DFT results

Task: estimate the PET-MAD-S 1.6 (machine-learned potential) result for orthorhombic Au2In2Bi [Cmc21].
Answer: energy of formation -0.1 eV/atom

Q: What does r²SCAN+D3(BJ) give for tetragonal La2NTe [P4/nmm] (remark: doubtful: it includes the strain energy of another functional's geometry)?
A: The energy of formation is -1.8 eV/atom.

Task: estimate the HSE06+D3(BJ) result for a sheet of PtV2Te6 [C2/m] (1 layer) (remark: doubtful: it includes the strain energy of another functional's geometry).
Answer: energy of formation -0.2 eV/atom

Task: estimate the PET-OMAD-S (machine-learned potential) result for RuPtAl4 [R-3m].
Answer: energy of formation -0.5 eV/atom

Task: estimate the r²SCAN result for monoclinic Sr4IrPd [C2/c].
Answer: energy of formation -0.3 eV/atom

Q: What does rSCAN give for tetragonal RbSrSb [P4/nmm] (remark: doubtful: it includes the strain energy of another functional's geometry)?
A: The energy of formation is -0.9 eV/atom.

Task: estimate the GGA-PBEsol result for orthorhombic BaLaSi2 [Cmcm].
Answer: energy of formation -0.6 eV/atom

Task: estimate the r²SCAN+rVV10 result for Zr2Pt3Se10 [C2/m].
Answer: energy of formation -0.9 eV/atom

Q: What does PET-OMat-S (machine-learned potential) give for orthorhombic ordered CaPdAs0.75P0.25 [Fmm2]?
A: The energy of formation is -1.0 eV/atom.

Q: What does PET-OMat-S (machine-learned potential) give for Pd2Sn3 [P63/mmc]?
A: The energy of formation is -0.4 eV/atom.

Task: estimate the HSE result for monoclinic Mg2Sn3O8 [C2/m].
Answer: energy of formation -2.0 eV/atom

Task: estimate the PET-OMAD-S (machine-learned potential) result for rhombohedral Cs4BeAs2 [R-3m].
Answer: energy of formation -0.4 eV/atom

Q: What does HSE give for LaAuGe [P-6m2] (remark: doubtful: it includes the strain energy of another functional's geometry)?
A: The energy of formation is -0.9 eV/atom.

Q: What does rev-vdW-DF2 give for monoclinic MoReS4 [C2/m]?
A: The energy of formation is -0.8 eV/atom.

Task: estimate the GGA-PBEsol result for rhombohedral TiPt2Al4 [R-3m].
Answer: energy of formation -0.9 eV/atom

Q: What does LDA give for orthorhombic ordered Zr2CuAuAl0.5Ga1.5 [Cmm2] (remark: doubtful: it includes the strain energy of another functional's geometry)?
A: The energy of formation is -0.5 eV/atom.

Task: estimate the HSE result for cubic TiCrMnAl [F-43m] (remark: doubtful: it includes the strain energy of another functional's geometry).
Answer: energy of formation 0.0 eV/atom

Q: What does HSE give for CaAu2AgZn2 [P-3m1] (remark: doubtful: it includes the strain energy of another functional's geometry)?
A: The energy of formation is -0.4 eV/atom.

Task: estimate the SevenNet-0 (machine-learned potential) result for tetragonal Ca2MgRh2 [P4/mbm].
Answer: energy of formation -0.3 eV/atom

Task: estimate the LDA result for monoclinic IrCuS3 [C2/m] (remark: doubtful: it includes the strain energy of another functional's geometry).
Answer: energy of formation -0.4 eV/atom

Q: What does rev-vdW-DF2 give for monoclinic BiSbP2Te6 [Cm]?
A: The energy of formation is 0.0 eV/atom.

Q: What does r²SCAN give for triclinic Ti4Ir3 [P-1]?
A: The energy of formation is -0.9 eV/atom.

Q: What does N12 give for tetragonal NbIr2 [I41/amd] (remark: doubtful: it includes the strain energy of another functional's geometry)?
A: The energy of formation is -0.6 eV/atom.

Task: estimate the r²SCAN result for monoclinic Rb2NbF2Br4 [C2/m].
Answer: energy of formation -2.2 eV/atom

Task: estimate the r²SCAN+D3(BJ)-ATM result for tetragonal RbK2PtO4 [I-4m2] (remark: doubtful: it includes the strain energy of another functional's geometry).
Answer: energy of formation -1.2 eV/atom

Task: estimate the r²SCAN result for tetragonal Sr4Mg5La [P4/mmm].
Answer: energy of formation -0.1 eV/atom

Q: What does PET-OMat-S (machine-learned potential) give for orthorhombic Ag2CuAl2 [Imm2] (remark: doubtful: it relaxed to a cell whose proportions differ from the given one's by over 8%)?
A: The energy of formation is -0.1 eV/atom.

Q: What does HSE give for trigonal K6O2Se [P-31m]?
A: The energy of formation is -1.0 eV/atom.

Q: What does GGA-PBEsol give for monoclinic B8As3P5 [Cm]?
A: The energy of formation is -0.3 eV/atom.

Task: estimate the LAK result for tetragonal Tl2CdGeS4 [I-42m] (remark: doubtful: it includes the strain energy of another functional's geometry).
Answer: energy of formation -0.7 eV/atom

Task: estimate the HSE result for tetragonal Mg2Ru2Sn [P4/mbm] (remark: doubtful: it includes the strain energy of another functional's geometry).
Answer: energy of formation -0.1 eV/atom

Task: estimate the r²SCAN+D3(BJ) result for hexagonal Ni3GaTe2 [P63/mmc].
Answer: energy of formation -0.3 eV/atom